First-principles data

loss of one I atom from adsorbed SiBr2I2 to the surface, forming SiBr2I* and I*, on Si-terminated TiSi2 (C54) (111)
functional: RPBE//rev-vdW-DF2
remark: the reactant is unbound in this method, so this means little
Ea from the adsorbed reactant: 0.31 eV

C on the O site near the a-SiO2/a-InGaZnO4 heterointerface (interface model 2), 2.0 Å into the amorphous InGaZnO4 from interface 1
functional: TASK
remark: one site in one model; the glass itself may hold the carrier; includes a wider rearrangement of the stack; an unsure charge correction; the same calculation in HSE06 missed its lab check
(+4/+1) charge transition level above the a-InGaZnO4 VBM: 1.73 eV

Ti_In + H near the interface of amorphous HfO2 on amorphous In2O3, 3.0 Å into the amorphous In2O3 from interface 1
functional: HISS
remark: one site in one model; not checked against measurements
Eb(H) at constant q = +2 (vs. free H atom, Eb > 0 means bound): 5.00 eV
Eb(H) at EF = EV of a-In2O3 (vs. free H atom, Eb > 0 means bound): 5.94 eV
hydrogen binding energy (positive when bound, relative to the free atom) for a midgap Fermi level in amorphous In2O3: 4.46 eV
binding energy with respect to atomic H (positive = exothermic binding) at EF = EC of amorphous In2O3: 3.33 eV

an N dangling bond (backed by three Ga) near the interface of Al2SiO5 on GaN(0001), 1.0 Å into the GaN from interface 2, the N face, (000-1), of GaN against Al2SiO5, total charge 0, reaction: N• + H2 → N-H + H
functional: r²SCAN
remark: one path at one site in one model; only H's modes are counted; not checked against measurements
zero-point energy contribution to the forward reaction barrier for hydrogen (¹H): -0.054 eV
zero-point energy of the transition state minus that of the reactant state, with deuterium: -0.038 eV
zero-point shift of the backward barrier, protium: -0.047 eV
zero-point correction to the reverse barrier with deuterium: -0.033 eV
ΔZPE of reaction for H: -0.007 eV
zero-point vibrational energy (ZPVE) correction to the energy of reaction, deuterium case: -0.005 eV

shorted MIM capacitor with a wurtzite Al0.67Sc0.33N(0001) dielectric and Al(111) electrodes, 8 cation planes thick, ordered alloy with zigzag chains of the rarer cation, fcc Al strained to fit the film, abrupt single-domain model, with 1/3 N added for each outermost cation at its top interface, polarized toward the top interface, at the interface that the polarization points toward
functional: r²SCAN+rVV10
remark: not checked against measurements; an electrode reconstructed
distance between the film's outermost cation plane and the first electrode plane: 2.79 Å
buckling of the first electrode layer: 0.35 Å
area-normalized Bader charge of the adjacent half-electrode: 5.26 e/nm²
avg. Bader charge, outermost film N: -2.28 e
z(outermost N) − z(outermost cations) in the film (z pointing outward): 1.87 Å

breaking of the Si-Sn bond in a cluster model of SiGeSn, Si(OH)3-SnH3, on reaction with OH⁻ in the aqueous phase, 3 further explicit waters, etchant at 1 mol/L, associative path
functional: PBE0-D3(BJ)/SMD//B3LYP-D4
remark: this method missed its lab check
G_rel of the reactant complex (RC) at 25 °C, with the infinitely separated reactants set to zero: -18.3 kJ/mol
ΔG_TS1 referenced to the separate reactants (Si–O bond making and H transfer, T = 25 °C): 38.8 kJ/mol
relative Gibbs energy of intermediate 1 (adduct, 25 °C, separated reactants = 0): 13.3 kJ/mol
Gibbs free energy of TS2 (Si–Sn bond cleavage) relative to the separated reactants at 25 °C: 29.5 kJ/mol
Gibbs free energy change at 25 °C from the separated reactants to the second intermediate, with the bond broken and a new group bonded to the central atom: -82.3 kJ/mol
G(TS3, H transfer) − G(isolated reactants) at 25 °C: -34.7 kJ/mol

gas-phase ion-pair formation e⁻ + HfCpH → HfCp⁺ + H⁻ + e⁻
functional: PBE0-D3(BJ)//ωB97X-D3(BJ)
remark: not checked against measurements; a ground state's spin is unsure; a structure keeps a stray imaginary mode
thermochemical threshold at 0 K: 8.33 eV

gas-phase proton-transfer reaction Ga(CH3)3 + CH3OH → Ga(CH3O)(CH3)2 + CH4
functional: r²SCAN-D4//ωB97X-D3(BJ)
ΔrH(298 K): -95.3 kJ/mol

SrPdTl2 in Cmcm, #63, r2SCAN structure, axes a < c < b
functional: LAK
average Fermi velocity: 6.69 ×10⁵ m/s

the reaction CH3N(CH2)NH2* → CH3N(CH)NH2* + H* on Ru(0001)
functional: rev-vdW-DF2
remark: not checked against measurements
ΔE_rxn (species adsorbed separately): -0.17 eV

W in Im-3m, #229, Ta_W center
functional: PBEsol + defect scattering theory
remark: spin-orbit coupling would change it
specific residual resistivity (dilute limit): 0.373 μΩ cm per at.%

O2 molecule at an interstitial site in amorphous InGaZnO with an In:Ga:Zn ratio of 1:1:2, at a site beside a void where it rests at charge 0 as a triplet O2 molecule, with O bonded to no metal, and O bonded to no metal, Fermi level at the conduction band minimum, against O2 gas
functional: HSE06 (relaxed in HSE06)
remark: a learned potential made the glass; not checked against measurements, and a related check on crystals missed; without dispersion; one site in one model
defect formation energy, q = 0: 0.50 eV
defect formation energy, q = -1: -0.50 eV
defect formation energy, q = -2: -0.72 eV

antipolar orthorhombic (Pbca) HfO2 with Al on 12.5% of the cation sites and Nb on 12.5% of the cation sites, stress-free, one quasi-random Hf24Al4Nb4O64 cell
functional: r²SCAN+rVV10
V per cation: 31.82 Å^3

N dangling bond (backed by two Si) near the interface of Si3N4 on Si(001), 4.1 Å into the amorphous Si3N4 from interface 2
functional: HISS
remark: one site in one model; one charge is only metastable; the glass itself may hold the carrier; the same calculation in HSE06 missed its lab check
thermodynamic transition level ε(+1/0) relative to the Si valence band maximum: -0.64 eV
thermodynamic transition level ε(0/-1) relative to the Si valence band maximum: -0.12 eV

paratellurite (TeO2), B_Te center
functional: r²SCAN
remark: this charge state isn't settled
minimum B–O interatomic distance in charge state +1: 1.35 Å
B displacement from the ideal lattice site, charge state +1: 0.81 Å
minimum B–O interatomic distance in charge state -1: 1.35 Å
B displacement from the ideal lattice site, charge state -1: 1.34 Å
minimum B–O interatomic distance in charge state -3: 1.37 Å
B displacement from the ideal lattice site, charge state -3: 1.35 Å

the reaction Mo(PF2)2(PF3)* → Mo(PF2)2* + PF3* on Mo(110)
functional: harmonic transition-state theory on optB88-vdW//rev-vdW-DF2
remark: the same calculation in rev-vdW-DF2 missed its lab check on barriers; a ligand is bound by another atom than usual; the saddle is mainly another motion than the bond's breaking; a reactant or product has no intact minimum; further bonds break past the saddle
log10 kf(200 °C) in s⁻¹: 12.0
log10 kf(300 °C) in s⁻¹: 12.1
log10 kf(400 °C) in s⁻¹: 12.2

IrP2 in P21/c, #14
functional: rev-vdW-DF2
remark: not checked against measurements
harmonic Gibbs free energy of formation at 200 °C from solid Ir and black phosphorus: -0.700 eV/atom
harmonic Gibbs free energy of formation at 300 °C from solid Ir and black phosphorus: -0.693 eV/atom
harmonic Gibbs free energy of formation at 400 °C from solid Ir and black phosphorus: -0.685 eV/atom

acetylacetone (enol) adsorbed on fluorinated bixbyite Y2O3(111), with 3.1 bridging F per nm², coverage 0.52 per nm², intact
functional: ωB97M-V//r²SCAN+rVV10
remark: not checked against measurements; at best metastable, as a reacted form is lower in r2SCAN+rVV10
ΔE_ads (negative means binding): -1.78 eV

GeSi3 in P-4m2, #115, Ca_Si center, an ordered alloy, on the 2g site with 2 Si + 2 Ge neighbours at a mean 2.38 Å
functional: DD-RSH-CAM
remark: may be too deep; unreliable, as a larger cell changes the relaxation energy greatly; this method missed its lab check on levels
relaxation energy E_rel (electron capture, initial charge 0): 0.11 eV
avg. phonon energy (e⁻ capture at q = 0): 27 meV

bare RuAl (110) substrate, surface Ru atom (bonded to 6 Al and 4 Ru, and to C of the adsorbate; 0.1 Å above the adsorbate-free surface's top heavy atom) beside reacted COS (split into CO (on Ru) and S (on Al and Ru)), coverage 1.00 per nm²
functional: PBEsol ΔSCF on r²SCAN+rVV10 geometries
remark: its lab check passed, but had no case like this; its calibration, in a metal, may not carry over; other products may be lower
Ru 3d5/2 core-level binding energy (CLBE, Fermi-level reference, aligned to one measured peak): 279.22 eV

isolated system of one neutral copper atom and one neutral mercury atom, lowest electronic state found, spin-unrestricted
functional: scalar-relativistic r²SCAN
⟨S^2⟩ at 2.4 Å separation: 0.76

β-Si3N4(0001) with 6.0 NH2 and 6.0 NH per nm², band of the bend of NH bonded to two Si (the higher in wavenumber of 2 such; one mode per cell) at the reacting site before the step N-H* + SiMe3Cl → N-SiMe2Cl* + CH4, 1.5 nm² cell
functional: PBEsol
remark: such values missed their lab check in r2SCAN+rVV10
harmonic wavenumber: 1186 cm^-1

low-density amorphous InGaZnO4 (5.53 g/cm³), In atom (neighbours O at 2.12, 2.15, 2.26 and 2.28 Å; H at 1.72 Å; nearest metal Zn at 3.24 Å; 1.72 Å from the defect) at interstitial H (charge -1; as H on metal; nearest metals In at 1.7 Å, Ga at 2.9 Å, In at 2.9 Å, Ga at 3.4 Å and Ga at 3.5 Å)
functional: HSE06 on r²SCAN geometries
remark: such values missed their lab check, which had only other elements; a learned potential made the glass; usually not the lowest form at this charge; includes a lasting rearrangement of the glass
¹¹⁵In quadrupolar coupling constant C_Q: -535 MHz
quadrupole asymmetry parameter η: 0.69

polar orthorhombic (Pca21) HfO2, (001) film at +3% biaxial strain, uniform polarization reversal with oxygen crossing the cation planes, through Pbcm
functional: r²SCAN+rVV10
remark: not checked against measurements
energy barrier to polarisation reversal, ΔEb: 172.9 meV per formula unit
Ps along c (ΔP/2): 73.7 μC cm⁻²

dissociative electron ionisation of an isolated HfHCl2 molecule giving neutral HfHCl, Cl⁺ and 2 outgoing electrons
functional: CCSD(T)//ωB97X-D3(BJ)
remark: not checked against measurements
thermochemical threshold at 0 K: 18.21 eV

SOCl2 on a Si(100)-(2×1) slab whose dimer atoms each carry one Cl, coverage 0.85 per nm², reacted: split into SCl2 (unbound) and O (on Si), 1 S-O bond opened
functional: rev-vdW-DF2//r²SCAN+rVV10
remark: not checked against measurements; other products may be lower
energy of reactive adsorption from the gas phase, negative for exothermic adsorption: -2.28 eV

Rh in Fm-3m, #225, free-standing 1.75 nm thick (110) film, 13 atomic layers, 300 K, current along [001]
functional: PBEsol + non-self-consistent spin-orbit coupling on rescaled r²SCAN geometries
remark: not checked against measurements; functionals differ widely on its moments
width-normalized ballistic conductance at ΔEF = -0.2 eV: 27.9 G₀/nm
width-normalized ballistic conductance at ΔEF = -0.1 eV: 29.2 G₀/nm
width-normalized ballistic conductance at ΔEF = +0.1 eV: 29.8 G₀/nm
width-normalized ballistic conductance at ΔEF = +0.2 eV: 34.2 G₀/nm

(10-10) 180° domain wall in wurtzite AgI, the zigzag inversion boundary IDB*, at -3% biaxial strain across the polar axis
functional: r²SCAN
remark: not checked against measurements
domain-to-domain polarization change, ΔP: 48.8 μC cm⁻²

the gas-phase dissociative ionization e⁻ + HfCl2(NEtMe) → HfCl2⁺ + NEtMe + 2 e⁻
functional: ωB97M-V//ωB97X-D3(BJ)
remark: not checked against measurements
thermochemical threshold at 0 K: 11.58 eV

Y-doped wurtzite Zn0.67Mg0.33O with Y on 8.33% of cation sites and charge-compensating vacancies on 4.17% of cation sites, stress-free, one quasi-random Zn26Mg16Y4O48 cell
functional: PBEsol
remark: not checked against measurements
a lattice parameter: 3.271 Å
lattice constant c: 5.183 Å

gaseous TiI4, name: titanium tetraiodide
functional: CCSD(T)//ωB97X-D3(BJ)
remark: not checked against measurements; a large triples correction
adiabatic EA: 2.89 eV

TaC in Fm-3m, #225, neutral V_C center, rich limits set by the pure elements or spontaneous vacancies, ignoring other compounds
functional: RPBE on r²SCAN geometries
remark: not checked against measurements
E_f (Ta-rich): 0.00 eV
E_f (C-rich): 0.42 eV